Q: What does r²SCAN give for NiAs-type TiSb?
A: The theoretical VBM–CBM gap is 0.00 eV.

Q: What does PBEsol give for trigonal ordered Sn₀.₁₂₅Si₀.₃₇₅Ge₀.₅ [P3m1] (+1% (112̄0) biaxial strain, out-of-plane dimension fixed)?
A: The theoretical VBM–CBM gap is 0.00 eV.